crystal & space group & method & result \\
\hline
rhombohedral Mg$_2$IrGa$_3$ & R$\bar{3}$m, rhombohedral & r2SCAN & states at the Fermi level per eV per atom of its element (Ir 5d) 0.55; states at the Fermi level per eV per atom of its element (Ga 4s) 0.057; states at the Fermi level per eV per atom of its element (Ga 4p) 0.37 \\
Rb2IrCl2F4 & C2/m & r2SCAN & formation energy -2.1 eV/atom \\
LiSrGdSe3 & C2/m & r²SCAN+rVV10 & mean Bader charge (Li) 0.90 e; mean Bader charge (Sr) 1.52 e; mean Bader charge (Gd) 1.85 e; mean Bader charge (Se) -1.42 e \\
orthorhombic In$_2$VBr$_5$ & Fmm2, orthorhombic & r²SCAN+U+rVV10 & mean Bader basin volume (In) 33.8 Å³; mean Bader basin volume (V) 11.3 Å³; mean Bader basin volume (Br) 36.5 Å³ \\